Sc4HfNi5 [P4/mmm] / MACE-MPA-0 (machine-learned potential) / volume: 16.1 Å³/atom
ThRh2B2C [I4/mmm] / MACE-MPA-0 (machine-learned potential) / volume: 12.9 Å³/atom
La3BiTe2 [C2/m] / HSE / volume: 34.6 Å³/atom
Zr2Co2Sn [Cmmm] / PET-OMat-S (machine-learned potential) / volume: 17.6 Å³/atom
Mg2Au3Ag3 [Immm] / PET-OMat-S (machine-learned potential) / volume: 18.0 Å³/atom
Ru2Cu3Al5 [C2/m] / r²SCAN / volume: 14.0 Å³/atom
CaMg2Hg3O6 [C2/m] / MACE-MPA-0+D3(BJ) (machine-learned potential) / volume: 14.7 Å³/atom
Ir6Zn3Al2Ga [Cmmm] / HSE / volume: 13.5 Å³/atom
WMo6 [I4/mmm] / EAM (force field) / volume: 15.7 Å³/atom
Pt4CuAl3 [Fmmm] / EAM (force field) (remark: doubtful: it relaxed to a cell whose proportions differ from the given one's by over 8%) / volume: 14.6 Å³/atom
Ba6Mg6AsP5H6 [P31m] / HSE / volume: 21.3 Å³/atom
GdCuOSe [P4/nmm] / GGA-PBEsol / volume: 16.1 Å³/atom
Y4InSe2S [I4/mmm] / PET-MAD-S 1.6 (machine-learned potential) / volume: 25.2 Å³/atom
Zr2ZnAl [Amm2] / r²SCAN / volume: 19.3 Å³/atom
CaGa2SnO6 [R-3] / r²SCAN / volume: 12.9 Å³/atom
ordered Al0.8In0.2P0.4Sb0.6 [Imm2] / PET-OMat-S (machine-learned potential) / volume: 27.2 Å³/atom